Simulation summary

Calculations on the (100) orthorhombic ordered Cd0.5Zn0.5S0.5Se0.5 surface (space group Pmn2_1, #31) (thickness t = 8.1 Å) with PBEsol yield a surface formation energy of 0.36 J m⁻².
Calculations on the (11-20) face of trigonal cesium rubidium platinum carbide (CsRbPtC2) (space group P3m1, #156) (thickness t = 11.0 Å) with rev-vdW-DF2 (remark: doubtful: it includes the strain energy of another functional's geometry) yield a surface formation energy of 0.36 J m⁻².